First-principles data

| Crystal | Symmetry | System | Functional | Remark | Result |
|---|---|---|---|---|---|
| β-Ga2O3 | - | hydrogen interstitial paired with a vacant oxygen site, O sublattice position coordinated by 3 Ga atoms, mean separation 1.91 Å, total spin magnetization 1 μB (charge state +2), 0 μB (charge state +1), metastable state of the +2 defect | HISS | one charge is never the lowest (negative U); the pair isn't bound at some charges; from an extrapolated curve; such barriers missed their lab check, and real ones can be far lower | Marcus-theory energy barrier to electron capture, initial charge +2 2.11 eV |
| zinc blende InP | F-43m, No. 216 | iridium substitutional on indium, spin-polarized, total moment 0 μB at charge state +2 and 1 μB at charge state +1 | DD-r2SCAN | such barriers missed their lab check, and real ones can be far lower | Marcus-theory energy barrier to electron capture, initial charge +2 1.32 eV; classical barrier for hole capture at charge state +1 (configuration-coordinate diagram) 0.06 eV; E_b (Marcus), hole capture, q = +1 0.05 eV |
| quartz (SiO2) | P3221, No. 154 | hydrogen interstitial paired with a magnesium substitutional on silicon, spin-polarized, total moment 1 μB at charge state 0 and 0 μB at charge state -1 | DD-r2SCAN | such barriers missed their lab check, and real ones can be far lower | E_b (Marcus), hole capture, q = -1 0.52 eV |
| diamond cubic Si | Fd-3m, No. 227 | tellurium–vacancy pair, spin-polarized, total moment 1 μB at charge state +1 and 2 μB at charge state 0 | DD-r2SCAN | the spin is unsure; the carrier changes its orbital on the way; such barriers missed their lab check, and real ones can be far lower | Marcus-theory energy barrier to electron capture, initial charge +1 0.34 eV; E_b (Marcus), hole capture, q = 0 0.10 eV |
| α-Al2O3 | R-3c | Ca on Al's site, net spin 3 μB at charge +2 and 2 μB at charge +1 | HSE06 | the spin is unsure; the carrier changes its orbital on the way; from an extrapolated curve; such barriers missed their lab check, and real ones can be far lower | E_b (Marcus), hole capture, q = +1 0.20 eV |
| monoclinic HfO2 | P21/c | N on O's site, on the O site with 3 Hf neighbours at a mean 2.08 Å, net spin 1 μB at charge 0 and 0 μB at charge -1, in a metastable form at charge -1 | HSE06 | one charge is never the lowest (negative U); the host also self-traps holes; such barriers missed their lab check, and real ones can be far lower | E_b (Marcus), hole capture, q = -1 0.21 eV |
| InGaZnO4 | P2/m, No. 10 | nitrogen interstitial, cation-ordered structure, total magnetic moment 2 μB for q = +1 and 1 μB for q = 0, metastable configuration at q = +1 | DD-r2SCAN | one charge is never the lowest (negative U); such barriers missed their lab check, and real ones can be far lower | Marcus-theory energy barrier to electron capture, initial charge +1 0.01 eV; E_b (Marcus), hole capture, q = 0 0.17 eV |
| wurtzite GaN | P63mc | Ge on N's site, net spin 3 μB at charge +2 and 2 μB at charge +1, in a metastable form at charge +1 | HISS | such barriers missed their lab check, and real ones can be far lower | Marcus-theory energy barrier to electron capture, initial charge +2 2.14 eV; classical barrier for hole capture at charge state +1 (configuration-coordinate diagram) 0.16 eV; E_b (Marcus), hole capture, q = +1 0.12 eV |
| beta-Si3N4 | - | cadmium substitutional on silicon, spin-polarized, total moment 2 μB at charge state 0 and 1 μB at charge state -1 | HISS | the spin is unsure; such barriers missed their lab check, and real ones can be far lower | E_b (Marcus), hole capture, q = -1 0.02 eV |
| monoclinic ZrO2 | P21/c, No. 14 | tellurium substitutional on oxygen, 3-fold Zr-coordinated O site, mean distance 2.09 Å, total magnetic moment 1 μB for q = +1 and 0 μB for q = 0 | DD-r2SCAN | it has rearranged away from the named sites; one charge is never the lowest (negative U); the host also self-traps holes; such barriers missed their lab check, and real ones can be far lower | E_b (Marcus), hole capture, q = 0 0.88 eV |
| 4H-SiC | P63mc, No. 186 | beryllium substitutional on carbon, k configuration on the C sublattice, M(q = +4) = 0 μ_B, M(q = +3) = 1 μ_B | HSE06 | it has rearranged away from the named sites; an unsure charge correction; such barriers missed their lab check, and real ones can be far lower | Marcus-theory energy barrier to electron capture, initial charge +4 1.62 eV; classical barrier for hole capture at charge state +3 (configuration-coordinate diagram) 0.01 eV; E_b (Marcus), hole capture, q = +3 0.02 eV |
| hexagonal La2O3 | P-3m1 | Zn on La's site, net spin 1 μB at charge -2 and 0 μB at charge -3 | HISS | one charge is never the lowest (negative U); the host also self-traps holes; such barriers missed their lab check, and real ones can be far lower | E_b (Marcus), hole capture, q = -3 1.92 eV |
| zinc-blende SiGe | F-43m | interstitial Si, an ordered alloy, net spin 1 μB at charge +1 and 0 μB at charge 0 | HISS | one charge is never the lowest (negative U); one vibration describes it poorly; such barriers missed their lab check, and real ones can be far lower | Marcus-theory energy barrier to electron capture, initial charge +1 0.33 eV; classical barrier for hole capture at charge state 0 (configuration-coordinate diagram) 0.00 eV; E_b (Marcus), hole capture, q = 0 0.00 eV |
| wurtzite AlN | - | germanium substitutional on nitrogen, spin-polarized, total moment 0 μB at charge state +5 and 1 μB at charge state +4 | r2SCAN | one charge is never the lowest (negative U); an unsure charge correction; the carrier changes its orbital on the way; one vibration describes it poorly; such barriers missed their lab check, and real ones can be far lower | Marcus-theory energy barrier to electron capture, initial charge +5 1.05 eV; classical barrier for hole capture at charge state +4 (configuration-coordinate diagram) 0.30 eV; E_b (Marcus), hole capture, q = +4 0.11 eV |
| HfZrO4 | Pc, No. 7 | vacant zirconium site, total magnetic moment 0 μB for q = -2 and 1 μB for q = -3, metastable configuration at q = -2 | HSE06 | a lower electronic state was found; one charge is never the lowest (negative U); the host also self-traps holes; from an extrapolated curve; such barriers missed their lab check, and real ones can be far lower | E_b (Marcus), hole capture, q = -3 0.20 eV |